Calculated properties

We ran r2SCAN+SOC on NaLi2Nb3N6 in C2/m and found that its valence-band spin splitting is 0.00 meV, its α (VB spin splitting) is 0.00 eV Å, its conduction-band spin splitting is 0.00 meV and its conduction-band spin-splitting constant α is 0.00 eV Å.

We ran r2SCAN+SOC on KBiGeS4 in No. 14 and found that its valence-band spin splitting is 0.00 meV, its α (VB spin splitting) is 0.00 eV Å, its conduction-band spin splitting is 0.00 meV and its conduction-band spin-splitting constant α is 0.00 eV Å.

We ran r2SCAN+SOC on PdGeTeS2 in No. 12 and found that its valence-band spin splitting is 0.00 meV, its α (VB spin splitting) is 0.00 eV Å, its conduction-band spin splitting is 0.00 meV and its conduction-band spin-splitting constant α is 0.00 eV Å.

When ScSnO2F in No. 99 is calculated with r2SCAN+SOC, the valence-band spin splitting is 0.00 meV, the α (VB spin splitting) is 0.09 eV Å, the conduction-band spin splitting is 5 meV and the conduction-band spin-splitting constant α is 0.21 eV Å.

When BaGeO3 in No. 2 is calculated with r2SCAN+SOC, the valence-band spin splitting is 0.00 meV, the α (VB spin splitting) is 0.00 eV Å, the conduction-band spin splitting is 0.00 meV and the conduction-band spin-splitting constant α is 0.00 eV Å.

When Rb2IF7 in C2/c is calculated with r2SCAN+SOC, the valence-band spin splitting is 0.00 meV, the α (VB spin splitting) is 0.00 eV Å, the conduction-band spin splitting is 0.00 meV and the conduction-band spin-splitting constant α is 0.00 eV Å.

When Se in No. 15 is calculated with r2SCAN+SOC, the valence-band spin splitting is 0.00 meV, the α (VB spin splitting) is 0.00 eV Å, the conduction-band spin splitting is 0.00 meV and the conduction-band spin-splitting constant α is 0.00 eV Å.

We ran r2SCAN+SOC on Na5AcO4 in No. 12 and found that its valence-band spin splitting is 0.00 meV, its α (VB spin splitting) is 0.00 eV Å, its conduction-band spin splitting is 0.00 meV and its conduction-band spin-splitting constant α is 0.00 eV Å.

When AgAlO2 in I-42d is calculated with r2SCAN+SOC, the valence-band spin splitting is 32 meV and the conduction-band spin splitting is 0.00 meV.

We ran r2SCAN+SOC on C11H10O2 in P21 and found that its valence-band spin splitting is 0.00 meV and its conduction-band spin splitting is 0.00 meV.

We ran r2SCAN+SOC on RbAcGeO4 in No. 11 and found that its valence-band spin splitting is 0.00 meV, its α (VB spin splitting) is 0.00 eV Å, its conduction-band spin splitting is 0.00 meV and its conduction-band spin-splitting constant α is 0.00 eV Å.

When C7H16N2O in P21212 is calculated with r2SCAN+SOC, the valence-band spin splitting is 0.00 meV and the conduction-band spin splitting is 0.00 meV.

When K3LaY2Te6 in No. 12 is calculated with r2SCAN+SOC, the valence-band spin splitting is 0.00 meV, the α (VB spin splitting) is 0.00 eV Å, the conduction-band spin splitting is 0.00 meV and the conduction-band spin-splitting constant α is 0.00 eV Å.

When K3Ag2CeCl9 in P-3m1 is calculated with r2SCAN+SOC, the valence-band spin splitting is 0.00 meV, the α (VB spin splitting) is 0.00 eV Å, the conduction-band spin splitting is 0.00 meV and the conduction-band spin-splitting constant α is 0.00 eV Å.

We ran r2SCAN+SOC on Zn2I3Br in No. 25 and found that its valence-band spin splitting is 0.00 meV, its α (VB spin splitting) is 0.10 eV Å, its conduction-band spin splitting is 0.00 meV and its conduction-band spin-splitting constant α is 0.16 eV Å.

When K2SnAs2S6 in No. 147 is calculated with r2SCAN+SOC, the valence-band spin splitting is 0.00 meV, the α (VB spin splitting) is 0.00 eV Å, the conduction-band spin splitting is 0.00 meV and the conduction-band spin-splitting constant α is 0.00 eV Å.

We ran r2SCAN+SOC on C9H9N3O4 in No. 2 and found that its valence-band spin splitting is 0.00 meV, its α (VB spin splitting) is 0.00 eV Å, its conduction-band spin splitting is 0.00 meV and its conduction-band spin-splitting constant α is 0.00 eV Å.

When Hg2SnSe4 in No. 121 is calculated with r2SCAN+SOC, the valence-band spin splitting is 0.00 meV, the α (VB spin splitting) is 0.05 eV Å, the conduction-band spin splitting is 0.00 meV and the conduction-band spin-splitting constant α is 0.10 eV Å.

When NaIr(SO4)2 in No. 12 is calculated with r2SCAN+SOC, the valence-band spin splitting is 0.00 meV, the α (VB spin splitting) is 0.00 eV Å, the conduction-band spin splitting is 0.00 meV and the conduction-band spin-splitting constant α is 0.00 eV Å.

When C8H4Cu3N7 in C2/c is calculated with r2SCAN+SOC, the valence-band spin splitting is 0.00 meV, the α (VB spin splitting) is 0.00 eV Å, the conduction-band spin splitting is 0.00 meV and the conduction-band spin-splitting constant α is 0.00 eV Å.

When Cu(NH3)Cl in No. 199 is calculated with r2SCAN+SOC, the valence-band spin splitting is 0.00 meV and the conduction-band spin splitting is 0.00 meV.

When I-Cu2WSe4 is calculated with r2SCAN+SOC, the valence-band spin splitting is 0.00 meV, the α (VB spin splitting) is 0.09 eV Å, the conduction-band spin splitting is 39 meV and the conduction-band spin-splitting constant α is 0.47 eV Å.

We ran r2SCAN+SOC on Sr4GeP4 in No. 137 and found that its valence-band spin splitting is 0.00 meV, its α (VB spin splitting) is 0.00 eV Å, its conduction-band spin splitting is 0.00 meV and its conduction-band spin-splitting constant α is 0.00 eV Å.

When BaCaTe2 in No. 160 is calculated with r2SCAN+SOC, the valence-band spin splitting is 0.00 meV, the conduction-band spin splitting is 0.00 meV and the conduction-band spin-splitting constant α is 0.11 eV Å.

When K5NaH6 in No. 12 is calculated with r2SCAN+SOC, the valence-band spin splitting is 0.00 meV, the α (VB spin splitting) is 0.00 eV Å, the conduction-band spin splitting is 0.00 meV and the conduction-band spin-splitting constant α is 0.00 eV Å.

We ran r2SCAN+SOC on SrAg2SnSeS3 in No. 1 and found that its valence-band spin splitting is 0.00 meV, its conduction-band spin splitting is 0.00 meV and its conduction-band spin-splitting constant α is 0.09 eV Å.

When black orthorhombic CsPbI3 is calculated with r2SCAN+SOC, the valence-band spin splitting is 0.00 meV, the α (VB spin splitting) is 0.00 eV Å, the conduction-band spin splitting is 0.00 meV and the conduction-band spin-splitting constant α is 0.00 eV Å.

When RbAcTiS4 in No. 11 is calculated with r2SCAN+SOC, the valence-band spin splitting is 0.00 meV, the α (VB spin splitting) is 0.00 eV Å, the conduction-band spin splitting is 0.00 meV and the conduction-band spin-splitting constant α is 0.00 eV Å.

When 21H-SiC is calculated with r2SCAN+SOC, the valence-band spin splitting is 0.00 meV and the conduction-band spin splitting is 0.00 meV.

We ran r2SCAN+SOC on Rb2PdI3F in No. 38 and found that its valence-band spin splitting is 0.00 meV, its α (VB spin splitting) is 0.11 eV Å, its conduction-band spin splitting is 0.00 meV and its conduction-band spin-splitting constant α is 0.11 eV Å.

When Cs2ThU3O12 in No. 166 is calculated with r2SCAN+SOC, the valence-band spin splitting is 0.00 meV, the α (VB spin splitting) is 0.00 eV Å, the conduction-band spin splitting is 0.00 meV and the conduction-band spin-splitting constant α is 0.00 eV Å.

We ran r2SCAN+SOC on Sr3GaRhO6 in No. 167 and found that its valence-band spin splitting is 0.00 meV, its α (VB spin splitting) is 0.00 eV Å, its conduction-band spin splitting is 0.00 meV and its conduction-band spin-splitting constant α is 0.00 eV Å.